Calculated properties

LiCrPBr [P3m1, no. 156], (11-20) slab, 7.0 Å slab / PBE / conduction band minimum below the vacuum level 4.36 eV
ε-Ag3Sn [Pmmn], (100) surface, 4.9 Å film / SevenNet-l3i5 (machine-learned potential) / γ_surf 0.52 J m⁻²
Si2CGe [P3m1, no. 156], neutral vacant C site (site 1 of 2), simulation box of 32 atoms / PBE / average nearest-neighbor outward relaxation at the defect site -0.281 Å / maximum change in position of a host atom 1.438 Å
osbornite (TiN), (0 0 1) slab, 10.5 Å slab / PBEsol / mean nearest-neighbour (NN) spacing 2.059 Å / film thickness (nucleus to nucleus) 8.531 Å / min. internuclear distance 1.991 Å